First-principles data

compound & case & method & remark & result \\
\hline
(2×1)-reconstructed silicon (100) surface with one fluorine atom bonded to each dimer atom & one impact of a neutral 75 eV Ar atom, incident along the normal, on a line that passes 1.31 Å from Si 2.5 Å below the top and 0.63 Å from Si 3.9 Å below the top, slab at 0 K, depths below the host's highest atom, negative above it & r2SCAN molecular dynamics & one trajectory, not a mean & kinetic energy of the projectile at t = 21.3 fs 72.54 eV; kinetic energy of the projectile at t = 24.8 fs 69.96 eV; kinetic energy of the projectile at t = 39.1 fs 21.07 eV; kinetic energy of the projectile at t = 44.2 fs 2.99 eV; kinetic energy of the projectile at t = 208.9 fs 0.82 eV; kinetic energy of the projectile at t = 349.6 fs 0.26 eV \\
initially bare Cu(111) after adding 9.1 Cl per nm² & one impact of a neutral 15 eV Ar atom, incident along the normal, on a line that passes 0.84 Å from Cl 1.6 Å above the top and 0.17 Å from Cu 0.4 Å below the top, slab at 0 K, depths below the host's highest atom, negative above it & r2SCAN molecular dynamics & the total energy wasn't well conserved; one trajectory, not a mean & kinetic energy of the projectile at t = 1.3 fs 15.01 eV; kinetic energy of the projectile at t = 8.9 fs 14.92 eV; kinetic energy of the projectile at t = 16.6 fs 14.10 eV; kinetic energy of the projectile at t = 24.9 fs 9.85 eV; kinetic energy of the projectile at t = 31.1 fs 5.63 eV; kinetic energy of the projectile at t = 38.7 fs 3.71 eV \\
rearranged bare m-HfO$_{2}$ (001) & one impact of a neutral 25 eV Ar atom, incident along the normal, aimed at a point 0.1 Å from the highest Hf atom, on a line that passes 1.72 Å from O at the top and 0.10 Å from Hf 0.9 Å below the top, slab at 0 K, depths below the host's highest atom, negative above it & r2SCAN molecular dynamics & one trajectory, not a mean & kinetic energy of the projectile at t = 39.9 fs 10.95 eV; kinetic energy of the projectile at t = 48.6 fs 12.13 eV; kinetic energy of the projectile at t = 57.1 fs 12.18 eV; kinetic energy of the projectile at t = 65.6 fs 12.17 eV \\
a-Si$_{3}$N$_{4}$ with F and NH after structural rearrangement & one impact of a neutral 25 eV Cl atom, incident along the normal, on a line that passes 1.77 Å from H 0.7 Å above the top and 1.30 Å from N at the top, slab at 0 K, depths below the host's highest atom, negative above it & r2SCAN molecular dynamics & one trajectory, not a mean; a learned potential made the glass & kinetic energy of the projectile at t = 46.8 fs 1.97 eV; kinetic energy of the projectile at t = 96.7 fs 0.69 eV; kinetic energy of the projectile at t = 170 fs 0.29 eV; kinetic energy of the projectile at t = 250.4 fs 0.24 eV; kinetic energy of the projectile at t = 331.2 fs 0.19 eV \\
α-quartz SiO2(0001) with 9.7 geminal silanols per nm², after 6.3 exchanges per nm² of OH for F & one impact of a neutral 50 eV Ar atom, incident along the normal, on a line that passes 0.42 Å from F at the top and 1.70 Å from H 0.1 Å below the top, slab at 0 K, depths below the host's highest atom, negative above it & r2SCAN molecular dynamics & the total energy wasn't well conserved; one trajectory, not a mean & kinetic energy of the projectile at t = 29.4 fs 8.72 eV; kinetic energy of the projectile at t = 39.9 fs 7.05 eV; kinetic energy of the projectile at t = 95.5 fs 0.33 eV; kinetic energy of the projectile at t = 131.1 fs 0.89 eV; kinetic energy of the projectile at t = 157.7 fs 1.14 eV; kinetic energy of the projectile at t = 210.6 fs 1.15 eV \\